Computed values

Compound	Symmetry	Case	Functional	Result
orthorhombic SnSi2Ge3	C222_1, orthorhombic	-	r²SCAN	lattice parameter a 5.741 Å; lattice parameter b 17.14 Å; unit-cell edge length c 5.725 Å; density 4.631 g/cm^3; mean nearest-neighbor separation 2.442 Å; mean Sn–neighbor distance (4 nearest neighbors) 2.611 Å
V-phase Sc2AlSi2	-	(1 0 0) face, 19.6 Å film	r²SCAN	E_vac − EF 3.57 eV
Mg2Pd8Zn	Cmmm	-	AM05	density of electronic states g(E) within roughly 0.4 eV on either side of the Fermi level 0.757 states/eV per atom
monoclinic HfTaNb	Cm, monoclinic	-	r²SCAN	calculated E_gap 0.00 eV